Calculated properties

When cubic Ta5Co3Sn4 (P-43m, no. 215) is calculated with r²SCAN, the formation energy is 0.16 eV/atom. When trigonal Cs2Mn5O9 (P-3m1, no. 164) is calculated with PBEsol, the volume is 13.1 Å³/atom. We ran rev-vdW-DF2 on rhombohedral Li2ThSe3 (R3, no. 146) and found that its volume is 26.1 Å³/atom. When tetragonal CeRuSi (P4/nmm, no. 129) is calculated with PBE, the formation energy is -0.75 eV/atom. We ran r²SCAN on tetragonal SrCo2Ga2 (I4/mmm, no. 139) and found that its formation energy is -0.16 eV/atom. When tetragonal La3NiSb4Te2 (P4/nmm, no. 129) is calculated with r²SCAN, the magnetic moment is 0.00 μB/atom. When rhombohedral Li3BO3 (R3m, no. 160) is calculated with r²SCAN, the density is 2.08 g/cm³ and the cohesive energy is 5.13 eV/atom. When monoclinic CoCrVO5 (C2/c, no. 15) is calculated with r²SCAN+U, the largest altermagnetic splitting is 0.37 eV, the mean altermagnetic splitting is 0.063 eV and the lead of the best altermagnetic order over the best other is 7.5 meV per magnetic atom. When LiMnFeO4 (Imma) is calculated with r²SCAN+rVV10, the largest atomic moment is 3.53 μB, the magnetisation is 0.35 T and the lead of parallel spins over the best other order is -179 meV per magnetic atom. We ran r²SCAN on α-AgVO3 and found that its formation energy is -1.85 eV/atom. We ran r²SCAN+rVV10 on Li2TcI6 (R-3) and found that its formation energy is -0.75 eV/atom. When Be2CrF7 (Imma) is calculated with r²SCAN+U (remark: the magnetic order is undecided), the largest atomic moment is 2.42 μB, the magnetisation is 0.15 T and the lead of parallel spins over the best other order is 0.0 meV per magnetic atom.